Simulation summary

- La3Te2S (P-3m1, no. 164), (11-20)-oriented surface, d_slab = 8.6 Å: LDA work function 3.07 eV